HfCp(NMe2)3 adsorbed on amorphous SiO2 with 2.1 OSiMe3 and 2.1 OH per nm² (not dissociated, surface concentration 0.69E14 cm-2) was studied in RPBE-D3//r²SCAN+rVV10 (remark: not checked against measurements; one small patch, and a learned potential made the glass; the surface is metastable, as it has a lower form), where its adsorption energy E_ads (negative = exothermic) equals -0.82 eV.